r2SCAN+U predicts that a (01-15)-oriented BCAO surface in R-3 (top layer O, then O, from the bulk band edges) has an ionization potential of 7.00 eV.